Computed values

[r2SCAN+rVV10] OH-terminated α-cristobalite SiO2(101) with 4.9 single Si-OH groups per nm², band of the antisymmetric N-H stretch of NH2 bonded to N and Ru (one mode per cell) at the reacting site after the step O-Ru(EtCp)* + N2H4 → O-Ru(NHNH2)* + EtCpH (earlier: Ru(EtCp)(dmpd) binds at O-H and loses dmpd as Hdmpd; dmpd = 2,4-dimethylpentadienyl), A_cell = 1.6 nm² (remark: not checked against measurements; the product may have lower forms): surface-normal component of the infrared intensity per cell = 11 km/mol